Simulation summary

At the r2SCAN+DMFT at 600 K with a fixed double counting, paramagnetic, with an assumed rate for phonons level, Fe6Ga2Al [C2/m, monoclinic] shows an electrical resistivity ρ of the paramagnetic phase at 600 K from DMFT of 141 μΩ·cm.

At the r2SCAN+DMFT at 600 K with J = 0.95 eV and a fixed double counting, paramagnetic, with an assumed rate for phonons level, Fe13Pt3 [Pm-3m, cubic] (j: 0.95, double counting: fixed, bands: r2scan, kelvin: 600) shows an electrical resistivity ρ of the paramagnetic phase at 600 K from DMFT of 89 μΩ·cm and a DMFT thermopower in the paramagnetic state at 600 K of 1 uV/K.